We ran harmonic transition-state theory on RPBE//rev-vdW-DF2 on the reaction Ru(C2H5)Cp(CO)2* + O* → Ru(C2H5)Cp(CO)* + CO2* on Ru(0001) (remark: the saddle is only one stage's, and another may be higher; DFT didn't follow the whole path) and found that its log10 of the forward rate constant in s⁻¹ (200 °C, per site at unit coverages) is -4.8, its log10 of the forward rate constant in s⁻¹ (300 °C, per site at unit coverages) is -1.8, its log10 of the forward rate constant in s⁻¹ (400 °C, per site at unit coverages) is 0.4 and its log10 of the backward rate constant in s⁻¹ (300 °C, per site at unit coverages) is 4.4.
When an O self-interstitial in monoclinic HfO2 (space group P2_1/c) (q = +1, S = 1/2, approximately C1 symmetry) is calculated with r²SCAN on HSE06 geometries, the net spin on all the Hf atoms is -0.02 electrons and the net spin on all the O atoms is 1.02 electrons.
We ran r2SCAN on Fe substituting for Mo at the (112) coherent twin boundary in Mo (space group Im-3m) (remark: not checked against measurements) and found that its segregation energy (on the site nearest the fault plane, negative if bound) is 0.005 eV and its segregation energy (on the lowest site near the fault, negative if bound) is -0.177 eV.
When a C atom (in a molecule with no bond to the surface; bonded to 2 O and C) of intact adsorbed acetic acid on am-SiO2 with a surface OH concentration of 4.1 per nm² (adsorbate coverage of 0.69 per nm²) is calculated with r²SCAN on r²SCAN+rVV10 geometries (remark: one small patch, and a learned potential made the glass; the surface is metastable, as it has a lower form), the Bader charge of C (ground state) is 1.56 e, the Bader charge of C (with the core hole, counting its charge) is 0.47 e and the adsorbate's gain of Bader electrons with the core hole (which overstates the charge transfer) is 0.10.
We ran r²SCAN on r²SCAN+rVV10 geometries on the reaction Zn-O + H2O → Zn-OH + H-O of one molecule with one Zn-O bond in amorphous InGaZnO4 (at one 2.05 Å bond picked for a low transition state, with the attacked Zn bonded to 4 O, and the leaving O to 2 Ga and 2 Zn at angles of 99°, 113° and 126° to the bond) (remark: not checked against measurements; a learned potential made the glass; other bonds change too; the search is unsure in glasses with a metal) and found that its energy of the molecule beside the bond before it reacts (relative to the free gas and the empty glass) is -0.93 eV.
When Cl interstitial migration in theta-Al2O3 (path: the lowest for long-range travel along one line, charge -1) is calculated with HSE06 (remark: not checked against measurements), the migration barrier is 0.42 eV, the migration volume (positive if pressure raises the barrier) is 1.0 Å³, the slope of the migration barrier with tensile biaxial strain in the (001) plane is -184 meV/% and the slope of the migration barrier with tensile strain under uniaxial stress along [100] is -186 meV/%.
We ran HSE06 on a Si dangling bond (backed by three N) with P in place of the Si near the interface of SiO2 on Si3N4 (2.0 Å into the amorphous Si3N4 from interface 1) (remark: one site in one model; not checked against measurements) and found that its passivation reaction energy (negative if exothermic) exchanging atoms with black P and Si (Fermi level at mid-gap of amorphous Si3N4) is -0.09 eV.
We ran r²SCAN ΔSCF on HSE06 geometries on a Si atom (bonded to 3 O at 1.64 to 1.68 Å and 1 N at 1.69 Å; bonded to the added N; at the interface) at an O vacancy with added N (charge -1; 0.9 Å into the amorphous InGaZnO4 from the interface) in a stack of a-SiO2/a-InGaZnO4 stack (remark: atoms' shifts narrowly missed their lab check; one small model of the interface; the frozen core made Si's shifts 12% too large in test molecules) and found that its core-level Si 2p binding-energy shift (relative to the mean line inside the amorphous SiO2 without the defect) is -1.62 eV.
We ran r²SCAN+rVV10 on a shorted capacitor of tetragonal (P4mm) PbZr0.5Ti0.5O3 (001) between VO2-ended SrVO3(001) electrodes (17 cation planes thick, ending in PbO, ordered alloy, cubic perovskite SrVO3 strained to fit the film, abrupt single-domain model, at the interface that the polarization points toward) (remark: not checked against measurements) and found that its distance from the film's outermost cations to the electrode's first plane is 1.61 Å, its buckling of the electrode's first plane is 0.11 Å, its Bader charge of the nearer half of the electrode is -2.48 e/nm², its mean Bader charge of the film's outermost O is -1.26 e and its greatest height of the film's O beyond its outermost cations is -0.34 Å.
When the aqueous cleavage of the Hf-O bond of Hf(OH)3-OZr(OH)3 (a cluster model of doped or mixed HfO2) by HF2⁻ (pathway with the entering group first bound to the metal, at 1 M etchant with 3 more explicit waters) is calculated with r²SCAN-D4/SMD//B3LYP-D4 (remark: this method missed its lab check; includes the metal's uptake of water; the metal may hold too few waters; forms with a further bridge, which can be much lower, were left out), the Gibbs energy of the reactant complex relative to the separated reactants (25 °C) is -65.5 kJ/mol, the Gibbs energy of the first transition state relative to the separated reactants (Hf-F forms, 25 °C) is -49.1 kJ/mol, the Gibbs energy of the first intermediate relative to the separated reactants (with the bond whole and a new group other than water on the metal, 25 °C) is -105.2 kJ/mol, the Gibbs energy of the second transition state relative to the separated reactants (Hf-F forms and H transfer, 25 °C) is -70.0 kJ/mol, the Gibbs energy of the second intermediate relative to the separated reactants (with the bond whole and a new group other than water on the metal, 25 °C) is -141.1 kJ/mol and the Gibbs energy of the third transition state relative to the separated reactants (2 H transfers, 25 °C) is -111.9 kJ/mol.
When the fragmentation of adsorbed Nb(CH3)3Cl2 into Nb(CH3)2Cl2 and CH3 adspecies on Si-terminated NbSi2(10-12) is calculated with RPBE//rev-vdW-DF2, the energy of the transition state relative to the gas-phase reactant is 0.56 eV.
We ran r²SCAN+SOC on La7Ni3 (space group P6_3mc) (r2SCAN-relaxed structure) and found that its mean Fermi velocity is 2.05 ×10⁵ m/s.
When the etch step Cl2(g) → Cl (on a further Si) + Cl (on its neighbour Si), with the surface's Si-Si and Si-Si and Si-H parted (the first reaction of Cl2 near the Si-Si back bond of (*Si)3SiH) on Si(111), with one H on each top Si atom (1.15 nm² cell) is calculated with r²SCAN+rVV10, the zero-point correction to the activation barrier (from the adsorbed state) is -0.01 eV, the zero-point correction to the transition-state energy (relative to the separated reactants) is 0.01 eV, the zero-point correction to the adsorption energy before reaction is 0.02 eV and the zero-point correction to the reaction energy (from the separated reactants to the product) is 0.03 eV.
When gaseous WS2 (name: tungsten disulfide) is calculated with binary-encounter-Bethe (BEB) theory on Hartree-Fock orbitals with an ωB97M-V threshold (remark: not checked against measurements; Hartree-Fock's electronic state may differ from DFT's; a ground state's spin is unsure), the total electron-impact ionization cross section at 70 eV is 12.3 Å², the total electron-impact ionization cross section at 100 eV is 11.5 Å², the total electron-impact ionization cross section at 200 eV is 8.66 Å², the total electron-impact ionization cross section at 500 eV is 4.90 Å² and the total electron-impact ionization cross section at 1000 eV is 2.93 Å².
We ran r²SCAN+rVV10 on a C atom (in C4F5; bonded to 2 C and F; C-C 1.33 to 1.43 Å, C-F 1.37 Å) of reacted hexafluorobutadiene (split into C4F5 (on N) and F (on Si)) on amorphous Si3N4 with 4.3 NH2 and 4.3 NH per nm² (coverage 0.86 per nm²) (remark: one small patch, and a learned potential made the glass; the surface is metastable, as it has a lower form; other products may be lower) and found that its height above the adsorbate-free surface's top heavy atom is 1.8 Å.
When wurtzite AlN with Sc on 33.3% of the cation sites ((0001) film at -3% biaxial strain, one quasi-random Al32Sc16N48 cell, uniform polarization reversal through the layered hexagonal structure) is calculated with PBEsol (remark: the same calculation in r2SCAN+rVV10 missed its lab check; real films switch at far lower fields), the intrinsic coercive field from the path's steepest slope (forward) is 33.1 MV/cm and the intrinsic coercive field from the path's steepest slope (backward) is 33.2 MV/cm.